Computed values

r²SCAN on r²SCAN+rVV10 geometries gives a C atom (in CH3; bonded to 3 H, and to Al of the surface; one of 2 alike) of reacted InMe3 (split into CH3In (on O) and 2 × CH3 (on Al)) on clean α-Al2O3(0001) (coverage 0.73 per nm²) (remark: other products may be lower) a ground-state QTAIM charge of C of -0.67 e, a q_Bader(C) with the core hole (hole charge included) of -1.34 e, an adsorbate Bader electron gain in the core-hole state (overstates charge transfer) of 0.18 and a spread of the C 1s initial-state shifts across like atoms (highest minus lowest) of 0.20 eV.
rev-vdW-DF2//r²SCAN+rVV10 gives the reaction SiH2Cl2(g) → SiHCl2* + H* (dissociative adsorption) at two neighbouring rebonded atoms at a step's foot (bare Ge and bare Ge) on otherwise H-covered Si(001)-2×1 with rebonded SB steps (4.73 nm² cell) (remark: not checked against measurements) a product energy referenced to the separated reactants of -2.00 eV.
rev-vdW-DF2 gives the band of the bend of CH bonded to two C and Hf (the 2nd highest in wavenumber of 6 such; one mode per cell) at the reacting site after the step O-H* + HfCp(NMe2)3 → O-Hf(C5H5)(NMe2)2* + HNMe2 on α-cristobalite SiO2(101) surface with 4.9 single silanol groups per nm² (1.6 nm² cell) (remark: not checked against measurements; the product may have lower forms) a surface-normal component of the infrared intensity per cell of 0.0 km/mol.
transition-state theory with Eckart tunneling on ωB97M-V//ωB97X-D3(BJ) predicts that the gas-phase reaction Si(CH3)2(N(CH3)2)2 + SiH(NH2)3 → SiH(CH3)2(N(CH3)2) + Si(NH2)3(N(CH3)2) (second reactant: a molecular model of a hydride on nitride; surface modeled: silicon nitride) (remark: not checked against measurements) has a log₁₀[k∞(100 °C)/(cm³ molec⁻¹ s⁻¹)] of -30.1, a log₁₀[k∞(200 °C)/(cm³ molec⁻¹ s⁻¹)] of -27.4, a log₁₀[k∞(300 °C)/(cm³ molec⁻¹ s⁻¹)] of -25.5 and a log₁₀[k∞(400 °C)/(cm³ molec⁻¹ s⁻¹)] of -24.2.
scalar-relativistic MP2 gives an isolated pair of neutral K and Zr atoms (lowest electronic state found, relative to the separate atoms) (remark: not checked against measurements) an interatomic potential at 0.9 Å of 204.6 eV, an interatomic potential at 1 Å of 133.9 eV, an interatomic potential at 1.1 Å of 90.25 eV, an interatomic potential at 1.2 Å of 61.54 eV, an interatomic potential at 1.3 Å of 42.42 eV and an interatomic potential at 1.4 Å of 29.51 eV.
harmonic transition-state theory on optB88-vdW//rev-vdW-DF2 predicts that the surface step WO(OH)* + H* ⟶ WO* + H2O* on tetragonal WSi2(112) terminated by Si (remark: the same calculation in rev-vdW-DF2 missed its lab check on barriers; the saddle is only one stage's, and another may be higher; DFT didn't follow the whole path) has a common logarithm of the rate constant of the forward reaction in s⁻¹ per site, at 200 °C and unit coverages of -7.2, a common logarithm of the rate constant of the forward reaction in s⁻¹ per site, at 300 °C and unit coverages of -3.8, a common logarithm of the rate constant of the forward reaction in s⁻¹ per site, at 400 °C and unit coverages of -1.4 and a common logarithm of the rate constant of the back reaction in s⁻¹ per site, at 300 °C and unit coverages of 8.1.
r²SCAN+rVV10 predicts that an unsupported 8-cation-layer (011) slab cleaved from ferroelectric o-ZrO2 (Pca21) (polar axis c, with 3 × (O replaced by NH) on each face per 38 Å² cell) (remark: not checked against measurements; it may have no barrier to the lower form; only metastable) has a cation interlayer relaxation Δd_7,8 vs. bulk (counted from the P+ surface) of -11.7 %.
HSE06 predicts that As at the N position (As(N)) in InAl7N8 (space group Cm) (an ordered alloy, on the 2a site with 4 Al neighbours at a mean 1.94 Å, with the pure elements as reservoirs) (remark: not checked against measurements) has a formation energy with the Fermi level at midgap of 3.74 eV, a ground-state defect charge for EF − EV = Eg/2 of 0.00 e, a formation energy (charge +2, Fermi level at VBM) of 2.10 eV, a formation energy (charge +1, Fermi level at VBM) of 2.65 eV and a formation energy (charge 0, Fermi level at VBM) of 3.74 eV.
binary-encounter-Bethe (BEB) theory on Hartree-Fock orbitals with an ωB97M-V threshold predicts that gaseous CFClBr2 (name: dibromochlorofluoromethane) (remark: not checked against measurements) has a total electron-impact ionization cross section at 100 eV of 12.2 Å², a total electron-impact ionization cross section at 200 eV of 9.65 Å², a total electron-impact ionization cross section at 500 eV of 5.66 Å² and a total electron-impact ionization cross section at 1000 eV of 3.43 Å².
PBEsol gives perovskite-type SrTiO3 in which tin replaces 7 of the titanium atoms in 8 formula units (one quasi-random cell, stress-free, space group P-1, pseudocubic axes a ≤ b ≤ c, single domain at 0 K and fixed strain) (remark: the same calculation in r2SCAN+rVV10 missed its lab check; omits the quantum motion that keeps real SrTiO3 non-polar) a minimum eigenvalue of the total (electronic + ionic) dielectric tensor of 20.4, a second-largest principal static dielectric constant of 21.9 and a largest principal static dielectric constant of 24.6.
r²SCAN+rVV10//rev-vdW-DF2 predicts that the reaction Al(CH3)(Cp)* → Al(Cp)* + CH3* on Al-terminated RuAl(100) (remark: this method puts whole depositions too far uphill) has a ΔE of reaction with adsorbates at infinite separation of 0.70 eV.
transition-state theory on HSE06-D3(BJ)//r²SCAN+rVV10 predicts that the reaction CH3* + H* → CH4(g) (recombinative desorption) at two neighbouring top atoms (Ga-CH3 and Ga-H) on H-terminated GaN(0001) apart from the reaction site (H on three top atoms in four, 1.05 nm² cell) (remark: r2SCAN+rVV10 missed its lab check on barriers) has a lg(k/s⁻¹) at 700 °C of -0.4, a lg(k/s⁻¹) at 900 °C of 1.9 and a lg(k/s⁻¹) at 1100 °C of 3.6.